Calculated properties

formula	symmetry	theory	result
Cr1 F1 Li1 O3	C2/m	r2SCAN meta-GGA	minimum chromium–oxygen bond distance d_min 1.59 Å; minimum chromium–fluorine bond distance d_min 1.73 Å; minimum lithium–oxygen bond distance d_min 1.94 Å
Gd2 Mg1 Tl1	Fm-3m	r2SCAN meta-GGA	mean Bader atomic volume of gadolinium 24.1 Å3; mean Bader atomic volume of magnesium 21.9 Å3; mean Bader atomic volume of thallium 39.9 Å3